{"compound": "MoTeF12", "space_group": "No. 11", "method": "hybrid DFT (HSE06)", "calculated minimum direct band gap [eV]": 6.00}
{"compound": "ScAl6BC6", "space_group": "R-3m", "method": "DFT (r2SCAN)", "V/N [Å³/atom]": 11.5}